DFT results

formula	symmetry	functional	atomic volume [Å³/atom]
Cd3Hg2STe4	R3m	PET-OMAD-S+D3(BJ) (machine-learned potential)	31.2